Computed values

When amorphous Al2Be2O5 on GaN is calculated with DFT-r2SCAN (remark: a learned potential made the glass), the density of the dielectric is 2.59 g cm⁻³ and the ion-clamped dielectric constant of the insulator is 2.56.
When the interface between Hf<sub>0.9</sub>Lu<sub>0.1</sub>O<sub>1.95</sub> and GaN is calculated with DFT-r2SCAN (remark: a learned potential made the glass), the density of the dielectric is 9.03 g cm⁻³ and the ion-clamped dielectric constant of the insulator is 4.06.